Computed values

Calculations on GeIr2O7 in P2/m with r2SCAN+rVV10 yield a magnetic moment of 0.00 μ_B/atom.
With r2SCAN meta-GGA, we obtain for Cu3AlO6 in P-1 a magnetic moment of 0.00 μ_B/atom.
Calculations on Bi$_2$Ni$_4$S in P$\bar{1}$, #2 with r2SCAN+rVV10 (remark: the magnetic order is undecided) yield a magnetic moment of 0.17 μ_B/atom.
With r2SCAN+rVV10, we obtain for CoPd$_6$RhSb$_8$Y$_8$ in F$\bar{4}$3m, #216 a magnetic moment of 0.07 μ_B/atom.
With r2SCAN meta-GGA, we obtain for AlAuSi$_2$ in C2/m, #12 a magnetic moment of 0.00 μ_B/atom.
Calculations on Al$_6$Ge$_3$Mn$_4$Ni$_5$O$_{24}$ in Cm, #8 with r2SCAN meta-GGA yield a magnetic moment of 0.24 μ_B/atom.
Calculations on H$_{18}$Mg$_3$Mo$_2$ in P$\bar{3}$, #147 with r2SCANh yield a magnetic moment of 0.00 μ_B/atom.
With r2SCAN meta-GGA, we obtain for Mg$_2$PtTe in R$\bar{3}$m, #166 a magnetic moment of 0.00 μ_B/atom.